DFT results

amorphous SiO2 with 4.1 OH per nm², etch step (*O)3SiF + HCl(g) + NH3(g) → (*O)2SiClF + *OH + NH3(g) (HCl breaking the Si-O back bond, with NH3 as the proton's relay), at the Si that starts bonded to F at 1.58, O at 1.60, O at 1.61 and O at 1.63 Å, whose 1.63 Å bond breaks, 1.45 nm² cell; RPBE//r2SCAN+rVV10 (remark: not checked against measurements; a proton is already shared or passed in the adsorbed state; one patch of a glass that a learned potential made; one site of one small amorphous model; the reference surface relaxed to a lower form; the surface is metastable, as it has a lower form); pre-reaction coadsorption energy of the two molecules (negative values indicate binding) -0.76 eV